Simulation summary

## 1,5-COD adsorbate on Rh(100), cod: 1,5-cyclooctadiene
detailed balance with unit sticking on r2SCAN+rVV10//rev-vdW-DF2 results
remark: the same calculation in rev-vdW-DF2 missed its lab check on binding energies
log10 of the desorption rate constant in s⁻¹ (200 °C): -12.2
log10 of the desorption rate constant in s⁻¹ (300 °C): -6.9
log10 of the desorption rate constant in s⁻¹ (400 °C): -3.2

## the transition state of the gas-phase protolysis TiF4 + PH3 → Ti(PH2)F3 + HF, singlet path
ωB97X-D3(BJ) results
magnitude of the imaginary frequency: 813 cm-1
total Hirshfeld charge on the first reactant's atoms: -0.15 e

## freestanding Hf0.5Zr0.5O2 membrane with (101) faces and 8 cation layers, derived from the polar oIII polymorph (Pca2_1), [001] polar axis, Hf and Zr on alternating atomic planes, HF adsorbed on both surfaces at 3 per 37 Å² each
r2SCAN on r2SCAN+rVV10 geometries results
remark: not checked against measurements; it may have no barrier to the lower form; sensitive to the arrangement of H; only metastable
vacuum level at the polarization's positive face minus that at its negative face: -2.49 eV

## reaction CoCp2* → Co(cyclo[CCHCHCHCH])(Cp)* + H* on Co/Si-terminated CoSi(100) precovered with 10.2 H per nm², 1.56 nm² of surface per periodic cell
r2SCAN+rVV10//rev-vdW-DF2 results
remark: the same calculation in rev-vdW-DF2 missed its lab check on clean surfaces' barriers; any barrier to entering the layer is left out; the slab's lower magnetic state isn't used
energy of the transition state relative to the gas-phase reactant: -0.77 eV

## pristine GaAs (110) facet, Ta atom (bonded to 5 N, and to As of the surface) of intact adsorbed Ta(NMe2)5, adsorbed at a surface density of 0.74 × 10¹⁴ per cm²
r2SCAN ΔSCF on r2SCAN+rVV10 geometries results
remark: its lab check passed, but had no case like this; its calibration, in a metal, may not carry over; less sure for a transition metal in a compound
core-level Ta 4f7/2 binding energy (from the vacuum level of the adsorbate-free surface, calibrated to one measured line): 29.68 eV

## subsurface B_i at the Si-terminated hexagonal MoSi2(10-11) surface, 1.4 B atoms/nm², lowest-energy site within 2.15 Å below the surface
r2SCAN+rVV10 on rescaled rev-vdW-DF2 geometries results
remark: the same calculation in rev-vdW-DF2 missed its lab check on pure metals
absorption energy (B taken from gaseous BH3 minus 3/2 H2, negative if exothermic): -0.44 eV
energy relative to B on the surface: 0.48 eV

## α-cristobalite SiO2(101) with 4.9 single silanols per nm², band of the bend of CH bonded to two C and Zr (mixed with the C-C stretch of CH bonded to two C and Zr; the 4th highest in wavenumber of 6 such; 2 modes per cell) at the reacting site after the step O-SiMe3* + ZrCp(NMe2)3 → O-Zr(C5H5)(NMe2)2* + SiMe3(NMe2) (earlier: SiMe3(NMe2) binds at O-H and loses NMe2 as HNMe2), 1.6 nm² cell
r2SCAN+rVV10 results
remark: such values missed their lab check in r2SCAN+rVV10; the product may have lower forms
harmonic wavenumber (intensity-weighted mean): 1047 cm-1
harmonic wavenumber with D in place of H: 796 cm-1

## hydroxylated HfO2(-111) of the monoclinic phase, with 2.3 terminal and 2.3 bridging OH groups per nm², reaction O-H* + ZrI4 → O-ZrI3* + HI (first ligand exchange), calculated in a cell of 1.31 square nanometers
r2SCAN+rVV10 results
remark: not checked against measurements; other bonds change too
reaction energy (from the separated reactants to the separated products): -1.78 eV
reaction energy (from the separated reactants to the adsorbed products, before desorption): -2.48 eV
desorption energy of the gaseous product: 0.71 eV